{"formula": "rocksalt BaS", "case": "nitrogen-for-sulfur substitution (NS), dopant: N, 25%", "xc": "DFT-PBE", "total magnetic moment per cell [μ_B]": 1}
{"formula": "ordered MoSe₁.₂₅S₀.₇₅", "sg": "#8", "case": "neutral selenium monovacancy (VSe) (site 2 of 5), 24 atoms per supercell, pure elements as reference", "xc": "PET-OMat-S (machine-learned potential)", "remark": "doubtful: it includes the strain energy of another functional's geometry", "energy of formation [eV]": 2.64}
{"formula": "PtS₃SeSn", "sg": "#6", "case": "nanosheet, 1-layer slab", "xc": "DFT (LDA)", "m_e* [m_0]": 0.49}
{"formula": "ordered Sn₀.₅Ge₀.₂₅Si₀.₂₅", "sg": "#156", "xc": "SevenNet-l3i5 (machine-learned potential)", "enthalpy of formation [eV/atom]": 0.13}
{"formula": "CHf₂O", "sg": "#166", "case": "neutral nitrogen in an interstitial position (Nᵢ), 28 atoms per supercell, pure elements as reference", "xc": "DFT-PBEsol", "remark": "doubtful", "energy of formation [eV]": -1.24}
{"formula": "AlCo intermetallic", "sg": "#187", "case": "(11-20) facet, d_slab = 4.1 Å", "xc": "MEAM (force field)", "E_surf [J/m²]": 1.91}
{"formula": "w-BN (11-20) surface", "sg": "#186", "case": "d_slab = 7.6 Å", "measured": "BN (cubic, F-43m): electron affinity = -0.3 eV", "xc": "DFT-PBE", "CBM depth below vacuum [eV]": 2.66}
{"formula": "F₂Fe₂O₈STe", "sg": "#5", "xc": "DFT-r2SCAN", "theoretical widest gap in the density of states around E_F [eV]": 2.058, "theoretical electronic gap between occupied and empty levels [eV]": 2.058}
{"formula": "TaRu₃ intermetallic", "sg": "#221", "case": "neutral tantalum monovacancy (VTa), 32-atom simulation cell, Ta-rich chemical potentials", "xc": "DFT-PBE", "remark": "doubtful: it includes the strain energy of another functional's geometry", "energy of formation [eV]": 3.95}
{"formula": "Ti₂TaNi₂Al₁₁ intermetallic", "sg": "#99", "case": "neutral nickel monovacancy (VNi) (next to 12 Al), 32 atoms per supercell, pure elements as reference", "xc": "PET-OMat-S (machine-learned potential)", "energy of formation [eV]": 2.14}
{"formula": "GaAl₅N₆ (gallium aluminum nitride)", "sg": "#157", "xc": "DFT-PBEsol", "theoretical direct gap E_g,dir [eV]": 3.711}
{"formula": "CoNiCu intermetallic", "sg": "#44", "case": "(100) facet, d_slab = 4.9 Å", "xc": "optB88-vdW", "average DOS within approximately ±0.2 eV of the Fermi level [states/eV per atom]": 1.349, "spin polarization around the Fermi energy [%]": -76.07, "maximum local spin moment [μ_B]": 1.809}
{"formula": "2H-MoTe₂", "measured": "band gap = 1.0 eV (2H, indirect, bulk)", "xc": "PBE0", "theoretical widest gap in the density of states around E_F [eV]": 1.915, "theoretical electronic gap between occupied and empty levels [eV]": 1.915}
{"formula": "Al2BAs3", "sg": "P3m1", "case": "(11-20) surface, 9.5 Å film", "xc": "PET-MAD-S 1.6 (machine-learned potential)", "E_surf [J/m²]": 0.68}
{"formula": "MoSSe", "case": "sheet", "xc": "HSE06@PBE", "VBM depth below vacuum [eV]": 5.71}
{"formula": "C14 Co₂Ta (10-10) surface", "sg": "#194", "case": "d_slab = 12.2 Å", "xc": "DFT-r2SCAN", "E_surf [J/m²]": 2.99}